Calculated properties

Calculations on titanium cluster containing 3 atoms, supported on iridium(111) (lowest flat-lying form) with r2SCAN+rVV10 yield a smallest Ti-Ti separation within the cluster of 3.17 Å, a shortest distance to a surface Ir atom of 2.31 Å, a Bader charge transfer from the cluster to the support (positive when the cluster loses electrons) of 3.50 e, a net Hirshfeld spin moment of the cluster of 0.3 μ_B and an adhesion energy from a single-point free-cluster reference at the supported geometry (positive if bound) of 15.75 eV.

With r2SCAN+rVV10, we obtain for titanium cluster containing 5 atoms, supported on copper(111) (lowest heaped or upright form) a smallest Ti-Ti separation within the cluster of 2.49 Å, a shortest distance to a surface Cu atom of 2.52 Å, a Bader charge transfer from the cluster to the support (positive when the cluster loses electrons) of 2.42 e, a net Hirshfeld spin moment of the cluster of 6.0 μ_B and an adhesion energy from a single-point free-cluster reference at the supported geometry (positive if bound) of 9.70 eV.

Calculations on a 6-atom Ti cluster on bare GaN(10-10) (lowest heaped or upright form) with r2SCAN+rVV10 yield a smallest Ti-Ti separation within the cluster of 2.65 Å, a shortest distance to a surface N atom of 1.84 Å, a Bader charge transfer from the cluster to the support (positive when the cluster loses electrons) of 4.86 e, a net Hirshfeld spin moment of the cluster of 5.6 μ_B and an adhesion energy from a single-point free-cluster reference at the supported geometry (positive if bound) of 17.24 eV.

Calculations on Ti_2 on monolayer h-BN (lowest heaped or upright form) with r2SCAN+rVV10 yield a smallest Ti-Ti separation within the cluster of 2.48 Å, a shortest distance to a surface N atom of 2.41 Å, a Bader charge transfer from the cluster to the support (positive when the cluster loses electrons) of 0.40 e, a net Hirshfeld spin moment of the cluster of 5.3 μ_B and an adhesion energy from a single-point free-cluster reference at the supported geometry (positive if bound) of 0.94 eV.

Calculations on titanium cluster (n = 5) on a bare alpha-phase Al₂O₃(0001) substrate (lowest heaped or upright form) with r2SCAN+rVV10 yield a smallest Ti-Ti separation within the cluster of 2.35 Å, a shortest distance to a surface O atom of 2.05 Å, a Bader charge transfer from the cluster to the support (positive when the cluster loses electrons) of 2.32 e, a net Hirshfeld spin moment of the cluster of 1.8 μ_B and an adhesion energy from a single-point free-cluster reference at the supported geometry (positive if bound) of 8.32 eV.

Calculations on Ti_5 on TiN(111) with the next N plane completely substituted by O (lowest heaped or upright form) with r2SCAN+rVV10 (remark: an idealized termination) yield a smallest Ti-Ti separation within the cluster of 2.47 Å, a shortest distance to a surface O atom of 1.90 Å, a Bader charge transfer from the cluster to the support (positive when the cluster loses electrons) of 4.62 e, a net Hirshfeld spin moment of the cluster of 4.1 μ_B and an adhesion energy from a single-point free-cluster reference at the supported geometry (positive if bound) of 14.21 eV.

Calculations on Ti_2 cluster on the bare (0001) surface of θ-TaN with Ta as the outermost layer (lowest flat-lying form) with PBEsol yield a smallest Ti-Ti separation within the cluster of 2.37 Å, a shortest distance to a surface Ta atom of 2.55 Å, a Bader charge transfer from the cluster to the support (positive when the cluster loses electrons) of 0.75 e, a net Hirshfeld spin moment of the cluster of 0.0 μ_B and an adhesion energy from a single-point free-cluster reference at the supported geometry (positive if bound) of 8.76 eV.